We ran vdW-DF-cx on the Ir4Ni(100) surface [I4/m, No. 87] (8.9 Å thin film) (remark: doubtful: it includes the strain energy of another functional's geometry) and found that its surface energy is 3.7 J/m².
When the (010) surface of UCdO4 [Cmmm] (14.1 Å film) is calculated with HSE06, the surface energy is 0.3 J/m².
We ran r²SCAN+SOC on the HfPo(001) surface [Fm-3m, No. 225] (8.9 Å thin film) (remark: doubtful: it includes the strain energy of another functional's geometry) and found that its surface energy is 0.2 J/m².
We ran MACE-MPA-0 (machine-learned potential) on the AcCsSSe(11-20) surface [R3m, No. 160] (4.5 Å thin film) and found that its surface energy is 0.4 J/m².